Computed values

We ran LAK on r2SCAN geometries on an O atom (bonded to 2 In and 2 Zn; 2.81 Å from the defect) at an O vacancy holding one H (charge -1; as H on metal; the missing O was bonded to 3 In and 1 Ga; nearest metals Ga at 1.5 Å, Zn at 1.9 Å, Ga at 2.2 Å, Zn at 3.2 Å and Ga at 3.3 Å) in amorphous InGaZnO4 (remark: such values missed their lab check; a learned potential made the glass; metals trap two of the electrons, and in HSE06 such forms are almost never as stable as charge +1) and found that its electric quadrupole coupling constant C_Q of the O-17 nucleus is 3.65 MHz.